Within DFT (PBEsol), InScO<sub>3</sub> (No. 167) (remark: without LO-TO splitting) is found to have a highest Γ-point phonon frequency of 642 1/cm.